Calculated properties

With BEEF-vdW, we obtain for Nb5GaSn2 intermetallic [C2/c] a density of states within about 0.4 eV of the Fermi level of 0.642 states/eV per atom.

Calculations on a neutral O interstitial in PtPbAsO6 [P312] (27-atom cell) with r2SCAN+rVV10 yield a density of states within about 0.4 eV of the Fermi level of 0.182 states/eV per atom.

With PBEsol, we obtain for Zr substituting for V in CV2 [P-3m1] (1 in 18) a density of states within about 0.4 eV of the Fermi level of 0.664 states/eV per atom.

With r2SCAN, we obtain for La3N3Ni2P2 [I4/mmm] a density of states within about 0.4 eV of the Fermi level of 0.303 states/eV per atom.

Calculations on SrMg4Zn intermetallic [Pmma] with HSEsol yield a density of states within about 0.4 eV of the Fermi level of 0.429 states/eV per atom.

With AM05, we obtain for stannite-type copper manganese tin selenide a density of states within about 0.4 eV of the Fermi level of 0.171 states/eV per atom, a spin polarisation near the Fermi level of 20.06 % and a largest spin moment on one atom of 4.467 μB.

Calculations on GeRu2Si [Fm-3m] with r2SCAN+rVV10 yield a density of states within about 0.4 eV of the Fermi level of 0.170 states/eV per atom.

With LDA, we obtain for a neutral vacant selenium site (site 3 of 6) in titanium hafnium tantalum selenide TiHfTaSe6 [P3m1] (periodic cell with 36 atoms) a density of states within about 0.4 eV of the Fermi level of 0.511 states/eV per atom.

Calculations on a neutral zinc-on-nickel antisite (site 1 of 2) in TaNi6Zn intermetallic [P-6m2] (periodic cell with 24 atoms) with HSE12 (remark: doubtful: the average over energy may be far from the value at the Fermi level itself, and can even change the other way) yield a density of states within about 0.4 eV of the Fermi level of 0.273 states/eV per atom.

Calculations on Mg2HfZrNi4 intermetallic [Cmmm] with optPBE-vdW yield a density of states within about 0.4 eV of the Fermi level of 0.735 states/eV per atom.

With r2SCAN, we obtain for a molybdenum-for-vanadium substitution in A15 PdV3 (site fraction 1/24) a density of states within about 0.4 eV of the Fermi level of 1.261 states/eV per atom.

Calculations on Ge substituting for Ga in AuGa2Se4 [P-42m] (1 in 8) with HSE12s yield a density of states within about 0.4 eV of the Fermi level of 0.377 states/eV per atom.

Calculations on V substituting for Ti (6-fold site) in Ti3NiGe2Si2 [Pm] (1 in 12) with HISS yield a density of states within about 0.4 eV of the Fermi level of 0.363 states/eV per atom.

Calculations on Sc4CdAg intermetallic [Cmmm] with r2SCAN-L yield a density of states within about 0.4 eV of the Fermi level of 1.407 states/eV per atom.

Calculations on Au2CuSn3 intermetallic [P6_322] with PBEsol yield a density of states within about 0.4 eV of the Fermi level of 0.353 states/eV per atom.

With PBEsol, we obtain for Bi substituting for Te (site 1 of 2) in ScInTe2 [R3m] (1 in 14) a density of states within about 0.4 eV of the Fermi level of 0.189 states/eV per atom.

Calculations on Pd5Al3 intermetallic [Pbam] with r2SCAN+SOC yield a density of states within about 0.4 eV of the Fermi level of 0.321 states/eV per atom.

Calculations on SrInBi2 intermetallic [P4/mmm] with WC yield a density of states within about 0.4 eV of the Fermi level of 0.476 states/eV per atom.

Calculations on a silicon-for-antimony substitution in silver copper antimonide AgCuSb [P4/nmm] (site fraction 1/8) with r2SCAN yield a density of states within about 0.4 eV of the Fermi level of 0.314 states/eV per atom.

Calculations on a neutral vacant boron site (site 2 of 3) in B3InN4 [P3m1] (periodic cell with 32 atoms) with PBEsol yield a density of states within about 0.4 eV of the Fermi level of 0.252 states/eV per atom.

Calculations on a titanium-for-tantalum substitution in AlCTa2 MAX phase (site fraction 1/16) with optB86b-vdW yield a density of states within about 0.4 eV of the Fermi level of 0.317 states/eV per atom.

Calculations on Sc5CNCl7 [P-1] (far pair) with PBEsol yield a density of states within about 0.4 eV of the Fermi level of 0.306 states/eV per atom and an interaction energy of the pair (negative for attraction) of -0.705 eV.

With r2SCAN, we obtain for a silicon-for-aluminum substitution in Ag2AlSe4Te [P1] (site fraction 1/4) a density of states within about 0.4 eV of the Fermi level of 0.362 states/eV per atom.

With r2SCAN+SOC, we obtain for a neutral Al vacancy (site 4 of 4) in NbMoPt2Al4 [Pmm2] (32-atom cell) a density of states within about 0.4 eV of the Fermi level of 0.613 states/eV per atom.

With HISS, we obtain for a zinc-for-aluminum substitution (8-fold site) in NbRh2Al3 intermetallic [P4/mmm] (site fraction 1/12) a density of states within about 0.4 eV of the Fermi level of 0.231 states/eV per atom.

With GAM, we obtain for a neutral selenium-on-copper antisite in copper manganese selenide CuMn2Se4 [Fd-3m] (periodic cell with 28 atoms) a density of states within about 0.4 eV of the Fermi level of 0.384 states/eV per atom, a spin polarisation near the Fermi level of 81.33 %, a net spin moment of the cell of 29 μB and a largest spin moment on one atom of 3.941 μB.

With HSE06, we obtain for a tin-for-gallium substitution in YPd5Ga intermetallic [P4/mmm] (site fraction 1/4) a density of states within about 0.4 eV of the Fermi level of 0.218 states/eV per atom.

Calculations on a silver-for-palladium substitution in CsCl-type PdSc (6.25% Ag doping) with r2SCAN yield a density of states within about 0.4 eV of the Fermi level of 0.646 states/eV per atom.

With OFR2, we obtain for TiTaMo2Co12 intermetallic [P-6m2] a density of states within about 0.4 eV of the Fermi level of 0.948 states/eV per atom.

With vdW-DF3-opt1, we obtain for C3Mo6N5Nb2 [P3m1] a density of states within about 0.4 eV of the Fermi level of 0.337 states/eV per atom.

Calculations on C2GeSi2Sn [Pmm2] with r2SCAN yield a density of states within about 0.4 eV of the Fermi level of 0.151 states/eV per atom.

Calculations on a neutral vacant cobalt site in barium uranium cobalt sulfide Ba2UCoS6 [Fm-3m] (periodic cell with 40 atoms) with PBEsol+SOC yield a density of states within about 0.4 eV of the Fermi level of 0.700 states/eV per atom, a net spin moment of the cell of 0.760 μB, a largest spin moment on one atom of 0.529 μB and a largest orbital moment on one atom, in size of 0.582 μB.